{"formula": "hydroxylated (0001) surface of α-Al2O3 with OH coverages of 5.1 nm⁻² (terminal) and 5.1 nm⁻² (bridging)", "case": "surface O atom (bonded to 3 Al; accepting an H bond from O; 2.3 Å below the adsorbate-free surface's top heavy atom) beside intact adsorbed EtOH, surface coverage 0.73 nm⁻²", "xc": "r2SCAN on r2SCAN+rVV10 geometries", "remark": "a bond of the surface opens", "Bader charge of O (ground state) [e]": -1.63, "Bader charge of O (with the core hole, counting its charge) [e]": -0.94}